First-principles data

According to HSEsol, the Y_Zr–Ta_Zr complex in monoclinic zirconium dioxide (P2₁/c) (lowest-energy configuration for each charge state) (remark: not checked against measurements) has an algebraically smallest eigenvalue of Pij, the elastic dipole tensor, in the 0 charge state (positive if the crystal expands) of 0.3 eV, a middle principal value of the elastic dipole tensor Pij at q = 0 (positive = expands the crystal) of 2.4 eV and a maximum eigenvalue of the elastic dipole tensor Pij for q = 0 (positive = expansive) of 5.3 eV.

At the DD-r2SCAN level, an Ir_Ge center in tetragonal germania (lowest-energy configuration for each charge state) (remark: the supercell may bias an open shell's anisotropy; not checked against measurements) shows an algebraically smallest eigenvalue of Pij, the elastic dipole tensor, in the 0 charge state (positive if the crystal expands) of 5.8 eV, a middle principal value of the elastic dipole tensor Pij at q = 0 (positive = expands the crystal) of 7.4 eV and a maximum eigenvalue of the elastic dipole tensor Pij for q = 0 (positive = expansive) of 15.1 eV.

At the DD-r2SCAN level, an Agᵢ center in sapphire (aluminum oxide) (lowest-energy configuration for each charge state) (remark: the same atoms are lower as another defect; not checked against measurements) shows a lowest of the three principal elastic dipole components, charge +1, Fermi level pinned to the VBM (positive = lattice dilation) of 24.7 eV, a P2 (principal elastic dipole components ordered P1 ≤ P2 ≤ P3, positive = expansive), q = +1, EF = E_VBM of 24.7 eV and a maximum principal elastic dipole, charge +1, EF − E_VBM = 0 (positive for expansion) of 42.9 eV.

At the DFT-r2SCAN level, Si on C's site next to interstitial C in C (Fd-3m) (in its lowest form at each charge) shows a lowest of the three principal elastic dipole components, charge -2, Fermi level pinned to the VBM (positive = lattice dilation) of 28.2 eV, a P2 (principal elastic dipole components ordered P1 ≤ P2 ≤ P3, positive = expansive), q = -2, EF = E_VBM of 39.3 eV and a maximum principal elastic dipole, charge -2, EF − E_VBM = 0 (positive for expansion) of 98.1 eV.